Within MS2, the (110) tetragonal InAgSe2 surface (13.1 Å thin film) is found to have a CBM depth below vacuum of 4.65 eV.
the (010) SnPbS2 surface [Amm2] (4.1 Å thin film) was studied in PBEsol, where its CBM depth below vacuum equals 3.63 eV.
Within rev-vdW-DF2, an atomically thin sheet of Mo3WO12 [Amm2] (thickness of 2 layers) (remark: doubtful) is found to have a CBM depth below vacuum of 8.18 eV.
Within LDA, an atomically thin sheet of BiSbI6 [P312] (thickness of 2 layers) is found to have a CBM depth below vacuum of 4.33 eV.
Within PBE, the (100) surface of NaZnSb [P4/nmm] (6.7 Å film) is found to have a CBM depth below vacuum of 3.48 eV.
Within AM05, the (110) HfNF surface [F-43m] (16.3 Å thin film) is found to have a CBM depth below vacuum of 1.45 eV.
The (010) surface of baddeleyite (ZrO2) (10.4 Å thin film) was studied in LDA, where its CBM depth below vacuum equals 1.77 eV. Experiment gives ZrO2 (phase not stated) an electron affinity of 2.07 eV.
the (100) ZnO surface [P42/mnm] (8.3 Å thin film) was studied in PBEsol+D3(BJ), where its CBM depth below vacuum equals 4.36 eV. In the lab, ZnO (hexagonal, P63mc) shows an electron affinity of 4.57 eV.
Within r2SCAN+D4, the (11-20) In3NP2 surface [P3m1] (3.9 Å thin film) is found to have a CBM depth below vacuum of 3.71 eV.
Within HSE06@PBE, the (101) GaTlTe2 surface [I4/mcm] (10.5 Å thin film) is found to have a CBM depth below vacuum of 3.97 eV.
The (0001) surface of α-Ga2O3 [R-3c] (11.2 Å film) was studied in r2SCAN+D3(BJ), where its CBM depth below vacuum equals 3.52 eV. Measurements on Ga2O3 (β) find an electron affinity of 4 eV (bulk).
Within PBEsol, the (100) ZrHfO4 surface [Pmmn] (3.6 Å thin film) is found to have a CBM depth below vacuum of 2.51 eV.
Within HSE06@PBE, the (10-10) surface of Ga3PAs2 [P63mc] (6.8 Å film) is found to have a CBM depth below vacuum of 3.54 eV.
Within PBEsol, the (11-20) AlGa2PAs2 surface [P3m1] (4.0 Å thin film) is found to have a CBM depth below vacuum of 3.78 eV.
The (100) surface of Si3C2Ge [C2] (15.2 Å film) was studied in PW91, where its CBM depth below vacuum equals 4.74 eV.
Within HSE06, the (11-20) surface of Li2ClI [R-3m] (10.0 Å film) is found to have a CBM depth below vacuum of 1.90 eV.